According to HSE06 on r²SCAN+rVV10 geometries, polar orthorhombic (Pca21) Hf0.5Zr0.5O2 with Te on 12.5% of the cation sites (stress-free, one quasi-random Hf14Zr14Te4O64 cell, uniform polarization reversal with oxygen crossing the cation planes, through Pbcm) (remark: not checked against measurements) has a ferroelectric switching barrier of 185.2 meV per formula unit.
According to HSE06 on r²SCAN+rVV10 geometries, wurtzite AlN with B on 12.5% of the cation sites and Y on 12.5% of the cation sites (stress-free, one quasi-random Al36B6Y6N48 cell, lowest unconstrained path found for polarization reversal in 48 formula units) (remark: not checked against measurements) has a ferroelectric switching barrier of 41.8 meV per formula unit.
According to r2SCAN, ZrO$_{2}$ in the polar orthorhombic Pca2_1 structure with Ce replacing 6.25% of the cations, the dopants filling adjacent (001) cation planes of the polar phase in turn (unstressed, Zr$_{30}$Ce$_{2}$O$_{64}$ simulation cell, polarization switching of 32 f.u. along the lowest unconstrained path identified) (remark: not checked against measurements; its saddle is one of uniform reversal) has a ferroelectric switching barrier of 27.7 meV per formula unit.
At the r2SCAN level, polar orthorhombic (Pca21) HfO$_{2}$ ((101) film, 0% biaxial strain, homogeneous switching via the tetragonal phase) (remark: not checked against measurements) shows a ferroelectric switching barrier of 86.4 meV per formula unit and a switched charge density along c divided by two (P$_{s}$) of 52.1 μC cm⁻².
According to r²SCAN+rVV10, wurtzite AlN with Mg on 12.5% of the cation sites and Zr on 12.5% of the cation sites (stress-free, one quasi-random Al36Mg6Zr6N48 cell, lowest unconstrained path found for polarization reversal in 48 formula units) (remark: not checked against measurements) has a ferroelectric switching barrier of 65.8 meV per formula unit.
According to HSE06 on r²SCAN+rVV10 geometries, wurtzite Al0.75Sc0.25N with La on 8.33% of the cation sites (stress-free, one quasi-random Al32Sc12La4N48 cell, lowest unconstrained path found for polarization reversal in 48 formula units) (remark: not checked against measurements) has a ferroelectric switching barrier of 55.8 meV per formula unit.
According to PBEsol, polar orthorhombic Hf$_{0.5}$Zr$_{0.5}$O$_{2}$ (space group 29) with cation-site Mg at 3.12% and compensating O vacancies on 1.56% of the O sublattice (Zr$_{16}$Hf$_{15}$MgO$_{63}$ SQS (one configuration), (111) film strained biaxially by -1%, collective polarization reversal, anions crossing the cation planes, Pbcm-mediated) (remark: not checked against measurements) has a ferroelectric switching barrier of 142.4 meV per formula unit, a ΔE(reversed − initial), same dopant site occupancy of 1.1 meV per formula unit and a switched charge density along c divided by two (P$_{s}$) of 65.2 μC cm⁻².
According to PBEsol, polar orthorhombic (Pca21) ZrO$_{2}$ with Ga on 12.5% of the cation sites and F on 6.25% of the anion sites (fully relaxed, one Zr$_{28}$Ga$_{4}$O$_{60}$F$_{4}$ SQS, lowest unconstrained polarization switching pathway found for 32 f.u.) (remark: not checked against measurements; its saddle is one of uniform reversal) has a ferroelectric switching barrier of 37.1 meV per formula unit.
At the r2SCAN level, polar orthorhombic HfO$_{2}$ (space group 29) with cation-site Bi at 12.5% and compensating O vacancies on 3.12% of the O sublattice (fully relaxed, one Hf$_{28}$Bi$_{4}$O$_{62}$ SQS, uniform shift-across (SA) switching path through Pbcm, O passing through the cation planes) (remark: not checked against measurements) shows a ferroelectric switching barrier of 192.0 meV per formula unit, a ΔE(reversed − initial), same dopant site occupancy of 36.5 meV per formula unit and a switched charge density along c divided by two (P$_{s}$) of 73.2 μC cm⁻².
According to HSE06 on r²SCAN+rVV10 geometries, polar orthorhombic ZrO$_{2}$ (space group 29) with cation-site Mg at 3.12% and compensating O vacancies on 1.56% of the O sublattice (Zr$_{31}$MgO$_{63}$ SQS (one configuration), (111) film strained biaxially by +1%, collective polarization reversal, anions crossing the cation planes, Pbcm-mediated) (remark: not checked against measurements) has a ferroelectric switching barrier of 161.8 meV per formula unit.
At the HSE06 on r²SCAN+rVV10 geometries level, polar orthorhombic (Pca21) ZrO2 with Ba on 3.12% of the cation sites and compensating vacancies on 1.56% of the O sites ((111) film at +3% biaxial strain, one quasi-random Zr31BaO63 cell, lowest unconstrained path found for polarization reversal in 32 formula units) (remark: not checked against measurements) shows a ferroelectric switching barrier of 12.3 meV per formula unit.
At the r2SCAN level, wurtzite Al0.75Sc0.25N with B on 8.33% of the cation sites ((0001) film at +1% biaxial strain, one quasi-random Al32Sc12B4N48 cell, uniform polarization reversal through the layered hexagonal structure) (remark: not checked against measurements) shows a ferroelectric switching barrier of 181.2 meV per formula unit and a ΔE(reversed − initial), same dopant site occupancy of 13.5 meV per formula unit.